Computed values

* β-Si3N4 (0001) with surface densities of 6.0 nm⁻² for NH2 and 6.0 nm⁻² for NH, N atom (in C6H23HfN6Ti; bonded to 2 H and Hf; accepting an H bond from N) of the adsorbed product of the step Hf-N-H* + Ti(NMe2)4 → Hf-N-Ti(NMe2)3* + HNMe2 (earlier: HfCl4 binds at N-H and loses Cl as HCl, then NH3 replaces the grafted group's Cl with NH2, releasing HCl (three times)), coverage 0.67 per nm²: PBEsol ΔSCF on r2SCAN+rVV10 geometries (remark: its lab check passed, but had no case like this; the product may have lower forms) N 1s BE (vs. E_vac of the adsorbate-free surface, one-point calibration to experiment) 400.95 eV, N 1s binding energy shift relative to the substrate peak 0.40 eV
* (101) surface of α-cristobalite SiO2 with a single-silanol density of 4.9 nm⁻², N atom (in C10H29N4Ta; bonded to 2 C and Ta) of reacted Ta(NtBu)(NMe2)3 (turned into C10H29N4Ta (with H2 from the slab, on O)), coverage 0.61 per nm²: r2SCAN ΔSCF on r2SCAN+rVV10 geometries (remark: its lab check passed, but had no case like this; other products may be lower) N 1s BE (vs. E_vac of the adsorbate-free surface, one-point calibration to experiment) 403.99 eV